Q: What does DD-r²SCAN give for S on O's site next to a vacancy of Ga in beta-Ga2O3 (space group C2/m) (on the Ga site with 4 O neighbours at a mean 1.84 Å and the O site with 3 Ga neighbours at a mean 1.87 Å, net spin 1 μB at charge +2 and 0 μB at charge +1, in a metastable form at charge +1) (remark: it has rearranged away from the named sites; one charge is never the lowest (negative U); the same atoms are lower as another defect; such values missed their lab check)?
A: The relaxation energy (charge +2, from the geometry of charge +1) is 1.72 eV, the Huang Rhys factor (charge +2, from the geometry of charge +1) is 63, the effective phonon energy (charge +2, along the +2/+1 configuration coordinate) is 24 meV, the relaxation energy (charge +1, from the geometry of charge +2) is 1.55 eV, the Huang Rhys factor (charge +1, from the geometry of charge +2) is 49 and the effective phonon energy (charge +1, along the +2/+1 configuration coordinate) is 28 meV.

Task: estimate the PBEsol result for diffusion of the Ru self-interstitial along the coincidence interface of RuAl(110) with N-terminated TiN(111) (matched at 13:21 surface cells, rotated by 11.3°, TiN strained by 1.7% and -1.2%) (remark: the same calculation in r2SCAN missed its lab check; an idealized interface; metastable, as the host can rebuild around the defect).
Answer: segregation energy from the same defect in bulk RuAl (negative if bound) -1.86 eV

Q: What does ωB97M-V/SMD//B3LYP-D4 with no outer waters give for the aqueous equilibrium [In(C6H5N3)(H2O)5]³⁺ + C6H5N3 ⇌ [In(C6H5N3)2(H2O)4]³⁺ + H2O (ligand, in any protonation state: benzotriazole) (remark: this method missed its lab check; the method's mean absolute error on like measurements is 9.3 log units)?
A: The log10 of the binding constant at 25 °C is 1.3 and the standard Gibbs energy of reaction at 25 °C is -7.4 kJ/mol.

Task: estimate the PBEsol on HSE06 geometries result for the Si_Zr-O_i associate in monoclinic zirconium(IV) oxide (space group P21/c, monoclinic) (charge +1, spin 1/2, about C1 symmetry, nucleus: Zr with 7 O at 2.06 to 2.25 Å, 3.01 Å from the atom with the most spin) (remark: the isotropic part is numerically unsure by about 3 MHz; the isotropic part lacks core polarization).
Answer: isotropic ⁹¹Zr hyperfine coupling a -6.46 MHz

Task: estimate the r²SCAN-D4//ωB97X-D3(BJ) result for an intermediate of the gas-phase ligand exchange Ni(CH2CHCH2)Cp + Al(N(CH3)2)3 → Ni(N(CH3)2)Cp + Al(CH2CHCH2)(N(CH3)2)2 (singlet, with both the old and the new bonds) (remark: not checked against measurements).
Answer: enthalpy at 298 K relative to the separated reactants -56.0 kJ/mol

Task: estimate the r²SCAN-D4//ωB97X-D3(BJ) result for a gas-phase ligand-exchange intermediate (reactants YCl3 + AlH(CH3)2, products YHCl2 + Al(CH3)2Cl) (singlet, with both the old and the new bonds) (remark: not checked against measurements).
Answer: enthalpy at 298 K relative to the separated reactants -156.2 kJ/mol

Task: estimate the HSE06 (partly with r²SCAN force constants) + T-matrix and Boltzmann transport result for the point defect Ir_In in rhombohedral ZnInGaO4 (IGZO) (space group R3m, rhombohedral) (ordered model, neutral, averaged over directions) (remark: the same calculation in r2SCAN missed its lab check; the real, disordered material conducts heat much less well).
Answer: lattice thermal conductivity at 300 K (1e17 defects/cm³) 24.6 W/(m K), lattice thermal conductivity at 300 K (1e18 defects/cm³) 24.6 W/(m K), lattice thermal conductivity at 300 K (1e19 defects/cm³) 24.5 W/(m K), lattice thermal conductivity at 300 K (1e20 defects/cm³) 23.4 W/(m K) and lattice thermal conductivity at 300 K (1e21 defects/cm³) 17.8 W/(m K)

Task: estimate the rev-vdW-DF2 result for SiH2I on silicon-terminated tetragonal MoSi2(112) with a pre-existing N(CH3)2 coverage of 4.0 per nm² (1.24 nm² cell).
Answer: net Bader charge on the adsorbate -0.19 e, work function change on adsorption 0.49 eV and highest harmonic wavenumber of the adsorbate 2158 cm-1